optB86b-vdW gives a neutral Bi monovacancy in BiMg8 in I4/mmm (calculated in a cell of 72 atoms) a density of states within about 0.4 eV of the Fermi level of 0.414 states/eV per atom.

HSE06 predicts that neutral Ag on the W site in AgW3 in Pm-3m (calculated in a cell of 32 atoms) has a density of states within about 0.4 eV of the Fermi level of 0.445 states/eV per atom.